First-principles data

compound, space group, system, method, remark, result
Zr3ZnGa3, Cmcm, (010) surface, DFT (r2SCAN), -, γ_surf 1.7 J m⁻²
InMg₂AgTe₄, "I4̄2m, No. 121", -, DD-r2SCANH with spin-orbit coupling, -, DD-r2SCANH minimum direct gap minus fundamental gap 0.00 eV
BiDyBr₆, "C2, No. 5", -, rev-vdW-DF2, 4f moments left out, net spin moment 0.0 μB per atom
Co₃Fe₂Si, "Cmmm, No. 65", (010) slab, RPBE, -, adsorption energy of atomic hydrogen at the GGA-RPBE level -0.43 eV; adsorption energy of atomic nitrogen at the GGA-RPBE level -0.34 eV; RPBE adsorption energy difference E_ads(H) − E_ads(N) -0.10 eV